Computed values

monoclinic AgV₆O₁₅ (silver vanadium oxide) [Cm] by r2SCAN+U → single-crystal elastic constant C44 44.2 GPa, single-crystal elastic constant C55 35.8 GPa, single-crystal elastic constant C66 43.7 GPa, single-crystal elastic constant C15 3.2 GPa, single-crystal elastic constant C25 -15.3 GPa, single-crystal elastic constant C35 -17.0 GPa
GaHf2Te4 [C2/m] by r2SCAN+rVV10 → single-crystal elastic constant C44 26.3 GPa, single-crystal elastic constant C55 18.8 GPa, single-crystal elastic constant C66 20.4 GPa, single-crystal elastic constant C15 -1.9 GPa, single-crystal elastic constant C25 -2.6 GPa, single-crystal elastic constant C35 -9.3 GPa
NiCu2Zn3 [P-3m1] by r²SCAN → single-crystal elastic constant C11 253 GPa, single-crystal elastic constant C12 110 GPa, single-crystal elastic constant C13 77.4 GPa, single-crystal elastic constant C33 281 GPa, single-crystal elastic constant C44 38.1 GPa, single-crystal elastic constant C14 46.8 GPa
orthorhombic ScVCo₂Sb₂ (scandium vanadium cobalt antimonide) [Pmn2₁] by r²SCAN → single-crystal elastic constant C11 242 GPa, single-crystal elastic constant C12 98.9 GPa, single-crystal elastic constant C13 74.6 GPa, single-crystal elastic constant C22 234 GPa, single-crystal elastic constant C23 76.7 GPa, single-crystal elastic constant C33 264 GPa
Hf5ZrC6 [C2/m] by r²SCAN → single-crystal elastic constant C44 196 GPa, single-crystal elastic constant C55 195 GPa, single-crystal elastic constant C66 189 GPa, single-crystal elastic constant C15 -7.9 GPa, single-crystal elastic constant C25 8.4 GPa, single-crystal elastic constant C35 0.4 GPa
delta-WO₃ by r²SCAN → single-crystal elastic constant C24 15.4 GPa, single-crystal elastic constant C25 22.2 GPa, single-crystal elastic constant C26 18.1 GPa, single-crystal elastic constant C34 9.9 GPa, single-crystal elastic constant C35 15.2 GPa, single-crystal elastic constant C36 28.4 GPa
monoclinic Hf₅S₈ (hafnium sulfide) [C2/m] by r²SCAN → single-crystal elastic constant C44 52.4 GPa, single-crystal elastic constant C55 46.9 GPa, single-crystal elastic constant C66 44.7 GPa, single-crystal elastic constant C15 1.9 GPa, single-crystal elastic constant C25 -7.8 GPa, single-crystal elastic constant C35 5.8 GPa
tetragonal V-Pd-Pt compound V₅Pd₄Pt [P4/mmm] by r²SCAN → single-crystal elastic constant C11 327 GPa, single-crystal elastic constant C12 22.3 GPa, single-crystal elastic constant C13 140 GPa, single-crystal elastic constant C33 306 GPa, single-crystal elastic constant C44 120 GPa, single-crystal elastic constant C66 28.0 GPa
RhAgZn6 [Pmm2] by r²SCAN → single-crystal elastic constant C11 220 GPa, single-crystal elastic constant C12 83.7 GPa, single-crystal elastic constant C13 86.8 GPa, single-crystal elastic constant C22 206 GPa, single-crystal elastic constant C23 77.4 GPa, single-crystal elastic constant C33 188 GPa
monoclinic K₂Cu₃As₄O₁₂ [C2/m] by r²SCAN → single-crystal elastic constant C11 72.7 GPa, single-crystal elastic constant C12 39.3 GPa, single-crystal elastic constant C13 24.1 GPa, single-crystal elastic constant C22 212 GPa, single-crystal elastic constant C23 34.2 GPa, single-crystal elastic constant C33 47.8 GPa
monoclinic Cu₂Mg₃(AsO₄)₃ [C2/c] by r²SCAN → single-crystal elastic constant C11 242 GPa, single-crystal elastic constant C12 82.4 GPa, single-crystal elastic constant C13 72.3 GPa, single-crystal elastic constant C22 203 GPa, single-crystal elastic constant C23 68.3 GPa, single-crystal elastic constant C33 185 GPa
TaCu4Au [F-43m] by r²SCAN → single-crystal elastic constant C11 308 GPa, single-crystal elastic constant C12 142 GPa, single-crystal elastic constant C44 101 GPa
monoclinic Sr-Ag-Au compound Sr₂Ag₃Au [Cm] by r²SCAN → single-crystal elastic constant C46 3.6 GPa
trigonal Cu₂FeF₉ (copper iron fluoride) [P3̄m1] by r2SCAN+U → single-crystal elastic constant C11 188 GPa, single-crystal elastic constant C12 64.3 GPa, single-crystal elastic constant C13 95.1 GPa, single-crystal elastic constant C33 157 GPa, single-crystal elastic constant C44 92.5 GPa, single-crystal elastic constant C14 -43.5 GPa
AuPO4 [C2/c] by r²SCAN → single-crystal elastic constant C46 2.0 GPa
cubic Ca₃AsCl₃ [Pm3̄m] by r2SCAN+rVV10 → single-crystal elastic constant C11 104 GPa, single-crystal elastic constant C12 12.7 GPa, single-crystal elastic constant C44 21.6 GPa